First-principles data

Compound & Space group & Case & Functional & Ir Mössbauer isomer shift with respect to iridium metal [mm/s] \\
\hline
Sr2RhIr & Cm & 193Ir Mössbauer spectrum & r²SCAN+rVV10 & 2.35 \\
Sr$_2$NiIr$_2$ & Immm & 193Ir Mössbauer resonance & r2SCAN & 2.25 \\
MgIr$_2$O$_6$ & P4$_2$/mnm & 193Ir Mössbauer resonance & r2SCAN & 0.01 \\
SrRhIrP$_2$ & I-4m2 & 193Ir Mössbauer resonance & r2SCAN & -0.22 \\